DFT results

We ran DFT (PBEsol) on IrO6Ti2 (space group P4_2/mnm) and found that its volume is 10.4 Å^3/atom.